Calculated properties

formula & space group & method & optical anisotropy Δn & refractive index (RI) & measured \\
\hline
In$_2$S$_3$ & I4$_1$md, No. 109 & r²SCAN, of the electrons alone, at long wavelengths & 0.033 & 2.107 & In2S3 (γ, P-3m1): refractive index 2.84 (300 K, Sb-doped) \\
Li2SiO3 & Cmc21 & HSE06, of the electrons alone, at long wavelengths & 0.022 & 1.584 & refractive index 1.584 (at 589 nm, least principal value) \\
Mn2Ti3O8 & C2/m & HSE06, on the structure from r²SCAN+U, of the electrons alone, at long wavelengths & 0.230 & 2.171 & - \\
BaCo$_2$(PO$_4$)$_2$·H$_2$O & C2, No. 5 & HSE06, on the structure from r²SCAN+U, of the electrons alone, at long wavelengths & 0.023 & 1.688 & - \\
Ba3Al2As4 & Pnma & HSEsol, of the electrons alone, at long wavelengths & 0.103 & 2.905 & - \\
Sr$_4$Zr$_3$O$_{10}$ & Fmm2, No. 42 & r²SCAN, of the electrons alone, at long wavelengths & 0.011 & 2.009 & - \\
DyInO3 & Pnma & r²SCAN, of the electrons alone, at long wavelengths & 0.048 & 2.058 & - \\
calcite-type ScBO$_3$ & R$\bar{3}$c, No. 167 & r²SCAN, of the electrons alone, at long wavelengths & 0.083 & 1.904 & refractive index 1.872 (calcite type, in the basal plane) \\
Ag$_2$Zn$_2$Mo$_3$O$_{12}$ & P1, No. 1 & HSE06, of the electrons alone, at long wavelengths & 0.056 & 1.892 & - \\
Sr$_5$V$_3$O$_{13}$ & P6$_3$/m, No. 176 & HSE06, on the structure from r²SCAN, of the electrons alone, at long wavelengths & 0.022 & 1.769 & - \\
AgMg2GaTe4 & I-42m & r²SCAN, of the electrons alone, at long wavelengths & 0.054 & 2.599 & - \\
ordered Ba$_{0.5}$Ca$_{0.5}$Te$_2$ & P4/nbm, No. 125 & HSE06, of the electrons alone, at long wavelengths & 0.629 & 2.821 & - \\
Na$_2$SnF$_6$ & P4$_2$/mnm, No. 136 & r²SCAN0, of the electrons alone, at long wavelengths & 0.009 & 1.350 & - \\
gamma-Y2Si2O7 & P21/c & r²SCAN, of the electrons alone, at long wavelengths & 0.055 & 1.757 & Y2Si2O7 (phase not stated): refractive index 1.738 (at 589 nm, middle principal value) \\
CaSnO3 & R-3 & r²SCANh, of the electrons alone, at long wavelengths & 0.079 & 1.854 & - \\
TlIn$_2$GaTe$_4$ & I222, No. 23 & r²SCAN, of the electrons alone, at long wavelengths & 0.189 & 3.448 & - \\
Lu$_2$O$_3$ & Ia$\bar{3}$, No. 206 & r²SCANh, of the electrons alone, at long wavelengths & 0.000 & 1.924 & refractive index 1.91 (ceramic) \\
wakefieldite (YVO$_4$) & - & r²SCANh, of the electrons alone, at long wavelengths & 0.179 & 1.951 & size of the birefringence 0.2225 (single crystal, at 633 nm, 298 K), refractive index 1.98 (zircon type, at 589 nm, synthetic) \\
BaNb2O6 & Pmma & HSE06, of the electrons alone, at long wavelengths & 0.258 & 2.193 & - \\
Li2ZrWO6 & R3 & r²SCAN, of the electrons alone, at long wavelengths & 0.009 & 2.182 & - \\
Ba$_3$Hf$_2$O$_7$ & I4/mmm, No. 139 & PBE0, of the electrons alone, at long wavelengths & 0.011 & 1.980 & - \\
zinc-blende ZnS & - & HSEsol, of the electrons alone, at long wavelengths & 0.000 & 2.291 & refractive index 2.4 (zincblende, 300 K); ZnS (wurtzite, P63mc): size of the birefringence 0.004 (single crystal, at 1400 nm) \\
Mn$_2$InCr$_3$Se$_8$ & R$\bar{3}$m, No. 166 & HSE06, on the structure from r²SCAN, of the electrons alone, at long wavelengths & 0.075 & 2.916 & - \\
Bi$_{24}$O$_{33}$(AsO$_4$)$_2$ & P222, No. 16 & r²SCAN, of the electrons alone, at long wavelengths & 0.048 & 2.345 & - \\
Ta$_2$O$_5$ & C2, No. 5 & r²SCANh, of the electrons alone, at long wavelengths & 0.322 & 2.263 & Ta2O5 (phase not stated): refractive index 2.28 (at 400 nm) \\
AgInW$_2$O$_8$ & P2/c, No. 13 & HSE06, of the electrons alone, at long wavelengths & 0.105 & 2.079 & - \\
Ca2Hf7O16 & R-3 & r²SCAN, of the electrons alone, at long wavelengths & 0.016 & 2.057 & - \\
ordered Ga$_{0.5}$Al$_{0.5}$N & Pna2$_1$, No. 33 & r²SCAN, of the electrons alone, at long wavelengths & 0.040 & 2.180 & - \\
β-NaFeO2-type LiGaS$_2$ & - & r²SCAN, of the electrons alone, at long wavelengths & 0.044 & 2.131 & - \\
Li2ZrTeO6 & R3 & HSE06, of the electrons alone, at long wavelengths & 0.036 & 1.936 & - \\
CsGaS$_3$ & P2$_1$/c, No. 14 & r²SCAN, of the electrons alone, at long wavelengths & 0.224 & 1.924 & - \\
Ba$_2$Sc$_2$O$_5$ & Pbam, No. 55 & PBE0, of the electrons alone, at long wavelengths & 0.019 & 1.959 & - \\